Computed values

Within GGA-PBEsol, B1 Co1 Fe1 [Cm, monoclinic] (-0.8% strain applied along the [010] axis) is found to have an average volume per atom of 8.5 Å³ per atom.